Computed values

Pt3LaGe [I4mm, #107]
functional: r²SCAN
imaginary part of the interband dielectric function at 3 eV: 14
imaginary part of the interband dielectric function at 5 eV: 7.3

Zn10LaSr [Pmmm, #47]
functional: r²SCAN
imaginary part of the interband dielectric function at 3 eV: 12
imaginary part of the interband dielectric function at 5 eV: 5.0

Rh2MgCa2 [P4/mbm, #127]
functional: r²SCAN
imaginary part of the interband dielectric function at 0.5 eV: 17
imaginary part of the interband dielectric function at 0.75 eV: 12
imaginary part of the interband dielectric function at 1 eV: 22
imaginary part of the interband dielectric function at 1.25 eV: 29
imaginary part of the interband dielectric function at 1.5 eV: 26
imaginary part of the interband dielectric function at 2 eV: 19

InTc2Hf3 [P4/mmm, #123]
functional: r²SCAN
imaginary part of the interband dielectric function at 3 eV: 24
imaginary part of the interband dielectric function at 5 eV: 11